## Bi4SSe5, sheet
GGA-PBEsol results
remark: doubtful
EA: 5.07 eV